Compound  Case  Method  Remark  Adsorption energy (negative if bound) [eV]  Change in adsorption energy from the clean surface (positive if weaker) [eV]
Ru(CO)5 adsorbed on Al-terminated RuAl(100) precovered with 22.3 Ru per nm²  in-plane cell area 1.61 nm²  r2SCAN+rVV10//rev-vdW-DF2  the same calculation in rev-vdW-DF2 missed its lab check on clean surfaces; the program warned about an electronic state; an adsorbed state may be short-lived; it may split as it lands; the search may have missed a lower arrangement of the layer  -6.13  -3.83